Simulation summary

BeZn3SeTe3 (Cm)
functional: PBEsol
formation energy: -0.4 eV per atom

GaScInN3 (Cc)
functional: LDA
remark: doubtful: it includes the strain energy of another functional's geometry
formation energy: -0.9 eV per atom

tetragonal Fe2Ni12AlGa (I4/mmm, no. 139)
functional: r2SCAN
remark: doubtful: it includes the strain energy of another functional's geometry
formation energy: -0.2 eV per atom

monoclinic Pt3SSe2Te3 (Cm, no. 8), atomically thin sheet, 1L nanosheet
functional: r2SCAN+rVV10
formation energy: -0.3 eV per atom

rhombohedral Ru2Co5 (R-3m, no. 166)
functional: PBEsol
formation energy: 0.1 eV per atom

hexagonal ZrNb3N4 (P-6m2, no. 187)
functional: r2SCAN+D3(BJ)-ATM+SOC
remark: doubtful: it includes the strain energy of another functional's geometry
formation energy: -1.5 eV per atom

monoclinic K2PbSSe (P21/m, no. 11)
functional: PET-OMat-S (machine-learned potential)
formation energy: -0.9 eV per atom

ZnCd3Se4 (Amm2)
functional: HSE06
formation energy: -0.7 eV per atom

orthorhombic Ag2CuAlSn (Fmm2, no. 42)
functional: r2SCAN+D3(BJ)
formation energy: 0.2 eV per atom

orthorhombic Ta3O7F (Cmmm, no. 65)
functional: LDA
remark: doubtful: it includes the strain energy of another functional's geometry
formation energy: -3.3 eV per atom

tetragonal W5RuPt4 (P4/mmm, no. 123)
functional: PET-OMAD-S (machine-learned potential)
formation energy: -0.2 eV per atom

tetragonal HfTi2C3 (I4/mmm, no. 139)
functional: PBEsol
formation energy: -0.9 eV per atom

tetragonal In5Ga2N7 (I-4m2, no. 119)
functional: LDA
remark: doubtful: it includes the strain energy of another functional's geometry
formation energy: -0.5 eV per atom

ScRhCuAl (F-43m)
functional: r2SCAN
formation energy: -0.7 eV per atom

orthorhombic FeN2 (Pnnm, no. 58)
functional: rVV10
remark: doubtful: it includes the strain energy of another functional's geometry
formation energy: 0.1 eV per atom

Ta7NbC4 (P3m1)
functional: LDA
remark: doubtful: it includes the strain energy of another functional's geometry
formation energy: -0.6 eV per atom

triclinic Al2SnI2Br4 (P1, no. 1)
functional: r2SCAN+D3(BJ)
formation energy: -1.1 eV per atom

hexagonal Sr2Zn2GeSn (P-6m2, no. 187)
functional: LDA
remark: doubtful: it includes the strain energy of another functional's geometry
formation energy: -0.5 eV per atom

cubic Cs2UBr6 (Fm-3m, no. 225)
functional: r2SCAN
formation energy: -2.0 eV per atom

monoclinic Cd3ZnSe3Te (Cm, no. 8)
functional: LDA
remark: doubtful: it includes the strain energy of another functional's geometry
formation energy: -0.5 eV per atom

orthorhombic RhCu5Al6 (Cmmm, no. 65)
functional: HSE06
remark: doubtful: it includes the strain energy of another functional's geometry
formation energy: -0.4 eV per atom

monoclinic W3Ta2NbPt6 (C2/m, no. 12)
functional: r2SCAN
formation energy: -0.4 eV per atom

orthorhombic Mn5Co6Si (Immm, no. 71)
functional: PBEsol
formation energy: -0.1 eV per atom

tetragonal CrFePt6 (P4/mmm, no. 123)
functional: r2SCAN
formation energy: -0.3 eV per atom

monoclinic MoRuGe2 (P21, no. 4)
functional: optB88-vdW
formation energy: -0.1 eV per atom

trigonal Sr2LaFe3O9 (P-3m1, no. 164)
functional: SCAN
remark: doubtful: it includes the strain energy of another functional's geometry
formation energy: -2.5 eV per atom

Ti5In2Sn (I4/mmm)
functional: PBEsol
formation energy: -0.3 eV per atom

orthorhombic CaAuGa (Imm2, no. 44)
functional: PET-OMat-S (machine-learned potential)
formation energy: -0.7 eV per atom

tetragonal La4AgAl (P4/mmm, no. 123)
functional: HSE06
remark: doubtful: it includes the strain energy of another functional's geometry
formation energy: -0.2 eV per atom

orthorhombic Cd2Zn5HgS2Te6 (Amm2, no. 38)
functional: r2SCAN
formation energy: -0.6 eV per atom

monoclinic Mn2CoIrNi5 (Cm, no. 8)
functional: PBEsol
formation energy: 0.0 eV per atom

monoclinic Sc5Bi2Sb2Te (C2/m, no. 12)
functional: r2SCAN
formation energy: -1.1 eV per atom